DFT results

## RuRhPtAl3 (Amm2, no. 38), (010) surface, d_slab = 4.2 Å
r²SCAN+SOC results
density of electronic states g(E) within roughly 0.2 eV on either side of the Fermi level: 0.557 states/eV per atom

## InBiO4 (P2/c, no. 13), neutral vacant O site (Va_O) (next to 2 Bi and 1 In), pure-element reservoirs, 24-atom supercell
r2SCAN results
defect formation energy: 1.9 eV